First-principles data

tetragonal Ag2CdSiSe4 (I-42m, no. 121) | r²SCAN+rVV10 and r²SCAN (remark: signs depend on the cell's orientation) | e14: -0.22 C/m² | e36: -0.21 C/m²
tetragonal InGeWO6 (P42nm, no. 102) | r²SCAN+U and HSE06 (remark: signs depend on the cell's orientation) | e15: 0.48 C/m² | e31: 0.03 C/m² | e33: -0.42 C/m²
epsilon-Fe2O3 | r²SCAN+U and HSE06 (remark: signs depend on the cell's orientation) | e15: -0.47 C/m² | e24: -0.22 C/m² | e31: -0.09 C/m² | e32: 0.29 C/m² | e33: -0.68 C/m²
tetragonal B4CO4 (I-4, no. 82) | r2SCAN (remark: signs depend on the cell's orientation) | e14: 0.45 C/m² | e15: -0.57 C/m² | e31: -0.44 C/m² | e36: 0.52 C/m²